First-principles data

Compound  Space group  System  Theory  Remark  Result
HfN  Fm-3m  unsupported (110) film with a thickness of 1.75 nm, made, thickness of 11 atomic planes  RPBE on rescaled r2SCAN geometries  this method missed its lab check on elements' work functions  work function 3.66 eV
TiSi2  Fddd  free-standing 0.87 nm thick (111) film, with a the shortest axis and c the longest, 14 atomic layers, both faces Si-terminated and cut 0.28 Å above the next Si layer, with 4.4 F atoms/nm² adsorbed in an ordered layer on the top face  PBEsol on rescaled r2SCAN geometries  this method missed its lab check on elements' work functions  average work function of the top and bottom surfaces 5.09 eV